formula  case  method  remark  result
the reaction HCOOH* → HCO* + OH* on Mo(110) precovered with 2.3 acac per nm²  1.75 nm² cell, acac: acetylacetonate  optB88-vdW//rev-vdW-DF2  the same calculation in rev-vdW-DF2 missed its lab check on clean surfaces' barriers; the layer rearranges into a higher form than its reference, and a lower one may exist; the layer rearranges into a lower form than its reference; the layer has a lower arrangement that the search missed  reverse activation energy relative to the separately adsorbed products 2.06 eV
splitting of surface-bound NiCl₂ into surface-bound NiCl and Cl on the Al/Ni-terminated (110) face of NiAl already carrying 5.3 C₂H₅ adsorbates per square nanometer  slab cell with a surface area of 0.94 nm²  r2SCAN+rVV10//rev-vdW-DF2  the same calculation in rev-vdW-DF2 missed its lab check on clean surfaces' barriers; an adsorbed state may be short-lived; the layer rearranges into a lower form than its reference; the layer has a lower arrangement that the search missed; the saddle has no imaginary mode on a rigid slab; counts from the reactant's rearranged layer; the top may be too high, as its layer is in a higher form than the reactant's  reverse activation energy relative to the separately adsorbed products 0.99 eV
the reaction CoCl2* → CoCl* + Cl* on Al/Co-terminated CoAl(110) precovered with 17.6 Co per nm²  0.91 nm² cell  r2SCAN+rVV10//rev-vdW-DF2  the same calculation in rev-vdW-DF2 missed its lab check on clean surfaces' barriers; the energy of spin polarization is rev-vdW-DF2's; an adsorbed state may be short-lived; the barrier may be too high, as the path starts above the reactants' lowest state; the slab's lower magnetic state isn't used; may be off by tenths of an eV, from the treatment of spin  reverse activation energy relative to the separately adsorbed products 0.58 eV
the reaction SiH2I2* → SiHI2* + H* on Si-terminated C54-TiSi2(111) precovered with 3.7 N(CH3)2 per nm²  1.36 nm² cell  rev-vdW-DF2  this method missed its lab check on clean surfaces' barriers; the layer rearranges into a higher form than its reference, and a lower one may exist  reverse activation energy relative to the separately adsorbed products 1.51 eV
the reaction Si3H8* → SiH3SiHSiH3* + H* on Ni-terminated δ-Ni2Si(100) (axes b < a < c) precovered with 2.9 CH2CHCH2 per nm²  1.05 nm² cell  RPBE//rev-vdW-DF2  the layer rearranges into a higher form than its reference, and a lower one may exist; an adsorbate has partly split; an adsorbed state may be short-lived  reverse activation energy relative to the separately adsorbed products 0.34 eV
splitting of surface-bound TaI₂ into adsorbed TaI and one iodine adatom on the aluminum-terminated (110) face of Al₃Ta precovered with 9.3 carbon atoms per square nanometer  slab cell with a surface area of 1.4 nm²  RPBE//rev-vdW-DF2  the surface itself rearranges; the layer rearranges into a lower form than its reference; the layer has a lower arrangement that the search missed; counts from the reactant's rearranged layer; the top may be too high, as its layer is in a higher form than the reactant's; the search may have missed a lower arrangement of the layer; may include a further rebuilding of the surface  reverse activation energy relative to the separately adsorbed products 0.85 eV
the reaction Ir(MeCp)(cod)* → Ir(cyclo[CCH2CH2CHCHCH2CH2CH])(MeCp)* + H* on Ir(111) precovered with 3.7 N per nm²  1.61 nm² cell, cod: 1,5-cyclooctadiene  optB88-vdW//rev-vdW-DF2  the same calculation in rev-vdW-DF2 missed its lab check on clean surfaces' barriers; an adsorbate's ring lies on the surface, and has nearly left its metal  reverse activation energy relative to the separately adsorbed products 2.40 eV
SiCl₄* → SiCl₃* + Cl* on Ru/Si-terminated CsCl-type RuSi(110) with 14.4 Si/nm² preadsorbed  slab cell with a surface area of 0.97 nm²  rev-vdW-DF2  this method missed its lab check on clean surfaces' barriers; the surface itself rearranges; DFT didn't follow the whole path  reverse activation energy relative to the separately adsorbed products 1.57 eV
splitting of surface-bound SiH₂Cl₂ into adsorbed SiHCl₂ and one hydrogen adatom on the silicon-terminated (111) face of CoSi₂ precovered with 5.4 cobalt atoms per square nanometer  slab cell with a surface area of 1.12 nm²  rev-vdW-DF2  this method missed its lab check on clean surfaces' barriers  reverse activation energy relative to the separately adsorbed products 0.12 eV; TS energy vs. gas-phase reactant -2.40 eV
SiH₃Cl(ads) → SiH₂Cl(ads) + H(ads) on Si-terminated TaSi₂(101̄2), CH₃-precovered at 7.9 nm⁻²  slab cell with a surface area of 1.53 nm²  optB88-vdW//rev-vdW-DF2  the same calculation in rev-vdW-DF2 missed its lab check on clean surfaces' barriers; the surface itself rearranges; the layer has a lower arrangement that the search missed  reverse activation energy relative to the separately adsorbed products 1.12 eV
SiHCl₃* ⟶ SiHCl₂* + Cl* on a 8.7 nm⁻² Cl-precovered, Si-terminated NiSi₂(111) surface  slab cell with a surface area of 1.15 nm²  optB88-vdW//rev-vdW-DF2  the same calculation in rev-vdW-DF2 missed its lab check on clean surfaces' barriers; the surface itself rearranges; the layer rearranges into a higher form than its reference, and a lower one may exist; an adsorbed state may be short-lived; the barrier may be too high, as the path starts above the reactants' lowest state  reverse activation energy relative to the separately adsorbed products 1.04 eV
surface reaction HCN(ad) → CH(ad) + N(ad) on the Si termination of tetragonal WSi₂(112) in the presence of preadsorbed Si (14.5 atoms per nm²)  slab cell with a surface area of 1.24 nm²  rev-vdW-DF2  this method missed its lab check on clean surfaces' barriers; the surface itself rearranges; the search may have missed a lower arrangement of the layer  reverse activation energy relative to the separately adsorbed products 2.23 eV; TS energy vs. gas-phase reactant -1.41 eV; ETS(covered) − ETS(clean), both relative to the gas phase -0.76 eV
elementary step SiH₂Cl₂* → SiH₂Cl* + Cl* on the Ni/Si-terminated NiSi(111) surface precovered by 1.9 Me-amd nm⁻²  1.54 nm² cell, Me-amd: N,N'-dimethylacetamidinate  optB88-vdW//rev-vdW-DF2  the same calculation in rev-vdW-DF2 missed its lab check on clean surfaces' barriers; the layer rearranges into a higher form than its reference, and a lower one may exist; the search may have missed a lower arrangement of the layer; getting through the layer probably has a higher barrier; an earlier saddle may be higher; the top lies below the separated reactants or products  reverse activation energy relative to the separately adsorbed products 0.96 eV
the reaction SiH3CH3* → SiH2CH3* + H* on Co/Si-terminated CoSi(100) precovered with 1.9 (Cp) per nm²  1.56 nm² cell  RPBE//rev-vdW-DF2  -  reverse activation energy relative to the separately adsorbed products 0.37 eV; TS energy vs. gas-phase reactant -0.27 eV
reaction Si₂H₆* → SiH₃SiH₂* + H* on Si-terminated PtSi(011) (axes b < a < c) precovered with 15.8 Si per nm²  slab cell with a surface area of 1.58 nm²  RPBE//rev-vdW-DF2  the surface itself rearranges; the layer rearranges into a lower form than its reference; an adsorbed state may be short-lived; the search may have missed a lower arrangement of the layer  reverse activation energy relative to the separately adsorbed products 1.78 eV
reaction SiH₄* + Br* → SiH₃* + HBr* on Si-terminated tetragonal MoSi₂(112) precovered with 6.5 Br per nm²  slab cell with a surface area of 1.24 nm²  RPBE//rev-vdW-DF2  the surface itself rearranges; the layer rearranges into a higher form than its reference, and a lower one may exist; the layer has a lower arrangement that the search missed  reverse activation energy relative to the separately adsorbed products 1.68 eV
CH₃CH₂OH(ads) → CH₂CH₂OH(ads) + H(ads) on acetylacetonate-covered Rh(111) (1.9 ligands/nm²)  1.57 nm² cell, acac: acetylacetonate  RPBE//rev-vdW-DF2  -  reverse activation energy relative to the separately adsorbed products 0.74 eV
reaction SiH₂Cl₂* → SiHCl₂* + H* on Si-terminated IrSi(011) (axes b < a < c) precovered with 7.6 Si per nm²  slab cell with a surface area of 1.57 nm²  optB88-vdW//rev-vdW-DF2  the same calculation in rev-vdW-DF2 missed its lab check on clean surfaces' barriers; a pose with a barely broken bond is lower; an adsorbed state may be short-lived  reverse activation energy relative to the separately adsorbed products 1.22 eV
the reaction Ru(acac)3* → Ru(CH3C(O)CHC(CH2)O)(acac)2* + H* on Ru(0001) precovered with 15.7 Si per nm²  1.59 nm² cell, acac: acetylacetonate  RPBE//rev-vdW-DF2  the search may have missed a lower arrangement of the layer  reverse activation energy relative to the separately adsorbed products 1.25 eV; TS energy vs. gas-phase reactant 1.55 eV